Computed values

Formula	Symmetry	Case	Method	Remark	Result
orthorhombic Bi<sub>2</sub>FeCoO<sub>8</sub>	Cmmm	-	r²SCAN	-	volume 11.6 Å³/atom
tetragonal Bi<sub>2</sub>NiGd	P4/nmm	-	EV93	-	net magnetic moment 1.75 μB/atom
Pb2Hg3S2Te3	Imm2	at 6 GPa	PBEsol	-	density of states within about 0.2 eV of the Fermi level 0.298 states/eV per atom
Bi2GaSbTe6	P1	-	r2SCAN+rVV10	doubtful: the cells may differ in a second way, such as a distortion that only some of them made, so their differences needn't come from the stated change	theoretical band gap 0.52 eV
monoclinic Mo<sub>3</sub>Nb<sub>2</sub>Se<sub>10</sub>	Cm	-2.4% biaxial strain in the (001) plane	r2SCAN+D3(BJ)	-	lattice constant a 12.64 Å; lattice constant b 3.285 Å; lattice constant c 15.09 Å; density 6.955 g/cm³; mean distance to the nearest neighbour 2.537 Å; shortest distance from Nb to its first shell of neighbours 2.532 Å
BiAsOS2	P4/nmm	-	PBEsol+D3	doubtful: it includes the strain energy of another functional's geometry	formation energy -0.65 eV/atom
monoclinic C<sub>8</sub>H<sub>6</sub>O<sub>2</sub>	P2<sub>1</sub>/c	-	r2SCAN+D3(BJ)-ATM	-	volume 10.0 Å³/atom
monoclinic PbGe<sub>2</sub>F<sub>6</sub>	C2/m	-	r²SCAN	-	theoretical smallest direct gap 3.913 eV
monoclinic Al<sub>2</sub>In<sub>3</sub>P<sub>2</sub>N<sub>2</sub>As	Pm	+2% uniaxial strain along [001]	PBEsol	-	energy relative to the unstrained cell 3.005 meV/atom; uniaxial stress, positive in tension 2.552 GPa
tetragonal Sn<sub>2</sub>Cu<sub>2</sub>PtCoZr<sub>2</sub>	P-4m2	-	HSE06	-	bulk modulus 156 GPa
GeSi5	P2/c	+3% biaxial strain in the (001) plane	BEEF-vdW	doubtful: the gap is so narrow that the bands may be inverted	hole mass (harmonic mean over directions) 0.185 m_e
tetragonal ZnCu<sub>2</sub>Mn	P4/mmm	-1.5% biaxial strain in the (001) plane	PBEsol	-	volume 12.0 Å³/atom
Cd4S2SeTe	I-42m	-	HSE06	-	formation energy -0.69 eV/atom
tetragonal CoRh<sub>2</sub>MgC	P4/mmm	-	r²SCAN	-	net magnetic moment 0.22 μB/atom
hexagonal Nb<sub>4</sub>B<sub>2</sub>GeSe	P-6m2	-	MACE-MPA-0 (machine-learned potential)	-	bulk modulus 148 GPa
rhombohedral AlCr<sub>2</sub>YO<sub>6</sub>	R3	R3 order with 50% unlike pairs	r2SCAN+rVV10	not the ground state	volume 10.2 Å³/atom
tetragonal InZn<sub>2</sub>MnN	P4/mmm	-	MACE-MPA-0 (machine-learned potential)	without LO-TO splitting	highest zone-center phonon frequency 387 cm-1
Nb3Ru3Ga2	R3m	-	r2SCAN+SOC	-	formation energy -0.37 eV/atom
trigonal NiIr<sub>2</sub>	P-3m1	-1.5% biaxial strain in the (11-20) plane	r²SCAN	-	lattice constant a 2.658 Å; lattice constant c 6.239 Å; density 19.04 g/cm³; mean distance to the nearest neighbour 2.528 Å; shortest distance from Ir to its first shell of neighbours 2.528 Å; longest distance from Ir to its first shell of neighbours 2.708 Å
Ta5Ru	C2/m	-1% biaxial strain in the (001) plane	MACE-MPA-0 (machine-learned potential)	-	energy relative to the unstrained cell 4.186 meV/atom; mean in-plane stress, positive in tension -3.932 GPa
rhombohedral Cd<sub>6</sub>PbS<sub>7</sub>	R3m	-	HSE06	-	theoretical smallest direct gap 2.227 eV
cubic C<sub>6</sub>N<sub>4</sub>	Pm-3m	-	rVV10	-	theoretical smallest direct gap 3.191 eV
tetragonal MgPd<sub>2</sub>Pt	P4/mmm	-	r²SCAN	-	density of states within about 0.4 eV of the Fermi level 0.779 states/eV per atom
SrPbTe2	P4/mmm	-	SG4	-	elastic constant C33 104.9 GPa; elastic constant C44 10.28 GPa; Poisson's ratio (Hill average) 0.276; longitudinal speed of sound in a polycrystal 3.228 km/s; transverse speed of sound in a polycrystal 1.797 km/s; elastic Debye temperature 182.7 K
orthorhombic Zn<sub>3</sub>Cd<sub>2</sub>S<sub>2</sub>Se<sub>3</sub>	Imm2	-	WC	-	formation energy -0.64 eV/atom
monoclinic C<sub>10</sub>H<sub>24</sub>N<sub>2</sub>NiO<sub>6</sub>	C2	at 3 GPa	SCAN	-	net magnetic moment 0.05 μB/atom
hexagonal Al<sub>3</sub>NiCuIrY<sub>3</sub>	P-62m	-	LDA	-	density of states within about 0.4 eV of the Fermi level 0.788 states/eV per atom
Nb3Sb2	R-3m	-	PBEsol	-	volume 20.8 Å³/atom
rhombohedral Zn<sub>3</sub>Pb<sub>4</sub>Te<sub>7</sub>	R3m	-	r²SCAN	-	density of states within about 0.4 eV of the Fermi level 0.131 states/eV per atom
CsInSe	P4/nmm	-	rMS-RPBEl	-	volume 41.1 Å³/atom
tetragonal Au<sub>4</sub>Ni<sub>3</sub>	I4/mmm	-	PBEsol	-	net magnetic moment 0.14 μB/atom
trigonal Fe<sub>3</sub>LaSr<sub>2</sub>O<sub>9</sub>	P-3m1	-	SevenNet-l3i5 (machine-learned potential)	-	volume 12.0 Å³/atom